First-principles data

SevenNet-l3i5 (machine-learned potential) gives a neutral H interstitial in FeNiAs in P31m (27-atom cell, from the pure elements) (remark: not the ground state) an energy of formation of 0.40 eV. PET-OMat-S (machine-learned potential) gives neutral antisite S on the Pd sublattice in monoclinic UPd2S4 in C2/c, monoclinic (relative to the pure elements, supercell of 28 atoms) an energy of formation of 1.62 eV. optB88-vdW gives a neutral vacancy on the La sublattice in hexagonal La2CuZnSi2 in P-6m2, hexagonal (relative to the pure elements, supercell of 24 atoms) (remark: doubtful: it includes the strain energy of another functional's geometry) an energy of formation of 4.06 eV. LAK predicts that neutral antisite Al on the In sublattice (site 1 of 2) in monoclinic In2Ga2Al3N7 in Cm, monoclinic (relative to the pure elements, supercell of 28 atoms) (remark: doubtful: it includes the strain energy of another functional's geometry) has an energy of formation of -3.29 eV. optB88-vdW predicts that a neutral vacancy on the Rh sublattice (site 1 of 2) in orthorhombic BaRh3Ge2 in Imma, orthorhombic (relative to the pure elements, supercell of 36 atoms) (remark: doubtful: it includes the strain energy of another functional's geometry) has an energy of formation of 0.67 eV. rVV10 gives neutral antisite vanadium on the W sublattice in rhombohedral Zr2V3W in R-3m, rhombohedral (relative to the pure elements, supercell of 24 atoms) (remark: doubtful: it includes the strain energy of another functional's geometry) an energy of formation of 0.31 eV. r²SCAN+SOC predicts that a neutral Sc vacancy in Sc3ZrO in Pm-3m (40-atom cell, from the pure elements) has an energy of formation of 2.66 eV. SOGGA predicts that neutral antisite Y on the K sublattice in cubic Fr2KYBr6 in Fm-3m, cubic (relative to the pure elements, supercell of 40 atoms) has an energy of formation of 2.60 eV. DFT (LDA) predicts that neutral antisite Mo on the W sublattice (site 1 of 2) in trigonal NbW2MoTe8 in P3m1, trigonal (relative to the pure elements, supercell of 36 atoms) (remark: doubtful: it includes the strain energy of another functional's geometry) has an energy of formation of -0.71 eV. DFT (LDA) predicts that neutral antisite Al on the As sublattice (next to 4 Al) in trigonal GaAl5P4As2 in P3m1, trigonal (relative to the pure elements, supercell of 36 atoms) (remark: doubtful: it includes the strain energy of another functional's geometry) has an energy of formation of 3.62 eV. DFT-PBEsol predicts that a neutral vacancy on the Y sublattice in orthorhombic YAgS2 in Pnma, orthorhombic (relative to the pure elements, supercell of 32 atoms) has an energy of formation of 7.71 eV. DFT-r2SCAN gives neutral antisite Ge on the S sublattice (site 1 of 2) in monoclinic La4GeAsS2 in P2/m, monoclinic (relative to the pure elements, supercell of 32 atoms) an energy of formation of 3.33 eV.